Calculated properties

[RPBE] Ir/W(100) (single adatom) (remark: the same calculation in r2SCAN+rVV10 missed its lab check on barriers): minimum activation energy for surface diffusion by hopping = 1.161 eV, activation energy for adatom hopping in the second easiest direction = 1.207 eV, adatom–substrate atom exchange barrier = 1.480 eV
[PBEsol] a single Cu adatom on Mo(110) with Si in a quarter of its top layer (remark: not checked against measurements; the added element's arrangement is assumed): minimum activation energy for surface diffusion by hopping = 0.396 eV, adatom–substrate atom exchange barrier = 0.827 eV
[r2SCAN+rVV10] Pt/Cu(100) (single adatom) (remark: this method missed its lab check on barriers): minimum activation energy for surface diffusion by hopping = 1.019 eV, adatom–substrate atom exchange barrier = 0.805 eV
[rev-vdW-DF2] single Au adatom on clean α-Al₂O₃(0001) (remark: the same calculation in r2SCAN+rVV10 missed its lab check on barriers): minimum activation energy for surface diffusion by hopping = 0.224 eV
[r2SCAN+rVV10] a single Ru adatom on two layers of pseudomorphic Pt on Ru(0001) (remark: not checked against measurements; the adatom is metastable, as it's lower once it enters or rearranges the surface; the added element's arrangement is assumed): minimum activation energy for surface diffusion by hopping = 0.172 eV
[HSE06//r2SCAN+rVV10] single Cl adatom supported on a WSe₂ monolayer sheet (remark: the same calculation in r2SCAN+rVV10 missed its lab check on barriers): minimum activation energy for surface diffusion by hopping = 0.230 eV
[PBEsol] Rh adatom on Ir(2 ML)/Rh(111), pseudomorphic (remark: not checked against measurements; the added element's arrangement is assumed): minimum activation energy for surface diffusion by hopping = 0.215 eV
[PBEsol] single adatom of Cu on the Ta(110) substrate capped with one pseudomorphic Nb layer (remark: not checked against measurements; the added element's arrangement is assumed): minimum activation energy for surface diffusion by hopping = 0.288 eV